compound; space group; case; functional; result
Ag2HgSiS3Te; Cm; -2% biaxial strain in the (010) plane; HSE; "longest distance from Si to its first shell of neighbours 2.129 Å; strain normal to the (010) plane 2.412 %"
Ag2SiSeTe2; Cmc21; -1.6% biaxial strain in the (100) plane; r²SCAN; "longest distance from Si to its first shell of neighbours 2.472 Å; strain normal to the (100) plane 1.955 %"
TiSiGe; Fdd2; +1% uniaxial strain along [100]; r²SCAN; "longest distance from Si to its first shell of neighbours 2.856 Å; mean transverse strain -0.134 %"
tantalum niobium nickel silicide (TaNbNi2Si2); Pmn21; at 4 GPa; r²SCAN; "longest distance from Si to its first shell of neighbours 2.639 Å; change in volume -1.670 %"
Ca3SiO; Imma; -; r²SCAN; longest distance from Si to its first shell of neighbours 3.585 Å
Ni2GeSi; P21/m; +1% biaxial strain in the (001) plane; r²SCAN; "longest distance from Si to its first shell of neighbours 2.414 Å; strain normal to the (001) plane -0.953 %"
β-FeSi2; -; +1.5% biaxial strain in the (100) plane; HSE; "longest distance from Si to its first shell of neighbours 2.608 Å; strain normal to the (100) plane -0.703 %"
W2MoGe2Si4; Fmm2; -; GGA-PBEsol; longest distance from Si to its first shell of neighbours 2.688 Å
CSi5; C222; +1.5% biaxial strain in the (010) plane; r²SCAN; "longest distance from Si to its first shell of neighbours 2.352 Å; strain normal to the (010) plane -1.106 %"
vanadium cobalt silicide (VCoSi); Pnma; +2% biaxial strain in the (010) plane; r²SCAN; "longest distance from Si to its first shell of neighbours 2.534 Å; strain normal to the (010) plane -2.164 %"
Co3Ni3Ge2Si4; Pm; at 16 GPa; r²SCAN; "longest distance from Si to its first shell of neighbours 2.634 Å; change in volume -7.533 %"
SiI3At; Pmn21; at 2 GPa; HSE06+D3; "longest distance from Si to its first shell of neighbours 2.503 Å; change in volume -21.94 %"
hafnium titanium silicide (HfTi3Si4); Pmmm; -1% uniaxial strain along [100]; r²SCAN; "longest distance from Si to its first shell of neighbours 2.931 Å; mean transverse strain 0.366 %"
titanium molybdenum tantalum silicide (TiMo2TaSi4); Pmm2; +2.4% biaxial strain in the (100) plane; r²SCAN; "longest distance from Si to its first shell of neighbours 3.047 Å; strain normal to the (100) plane -2.438 %"
CuAg3Hg2Si2S8; P1; at 1 GPa; HSE; "longest distance from Si to its first shell of neighbours 2.145 Å; change in volume -1.595 %"
Ir2Ni2Ge3Si; Pm; +1.5% biaxial strain in the (010) plane; r²SCAN; "longest distance from Si to its first shell of neighbours 2.504 Å; strain normal to the (010) plane -1.689 %"
titanium platinum silicide (Ti3PtSi4); Pm; +0.75% uniaxial strain along [001]; r²SCAN; "longest distance from Si to its first shell of neighbours 2.878 Å; mean transverse strain -0.228 %"
Si5S6; C2/m; -0.8% uniaxial strain along [100]; r²SCAN; "longest distance from Si to its first shell of neighbours 2.769 Å; mean transverse strain -0.036 %"
SnSi3O8; Immm; -; r²SCAN; longest distance from Si to its first shell of neighbours 1.966 Å
coesite (SiO2); -; -0.8% uniaxial strain along [001]; HSE; longest distance from Si to its first shell of neighbours 1.621 Å
orthorhombic Cu2ZnSiS4; -; +4.5% uniaxial strain along [010]; r²SCAN; "longest distance from Si to its first shell of neighbours 2.156 Å; mean transverse strain -1.254 %"
Rb2SiSb2; Ibam; -0.5% biaxial strain in the (010) plane; HSE; "longest distance from Si to its first shell of neighbours 2.600 Å; strain normal to the (010) plane 0.189 %"
manganese cobalt silicide (Mn5Co6Si); Immm; +4.5% biaxial strain in the (001) plane; GGA-PBEsol; "longest distance from Si to its first shell of neighbours 2.524 Å; strain normal to the (001) plane -3.155 %"
Pd2Si5GeP4; P1; -1.5% uniaxial strain along [010]; HSE; "longest distance from Si to its first shell of neighbours 2.457 Å; mean transverse strain 0.416 %"